Formula & Symmetry & Functional & Remark & Energy of mixing from CsH2AsO4 and CsH2PO4 in the P21/m structure [meV/atom] \\
\hline
Cs$_2$H$_4$AsPO$_8$ & Pm & DFT-PBE & doubtful: the cell and its end members may not have kept one structure & 2.421 \\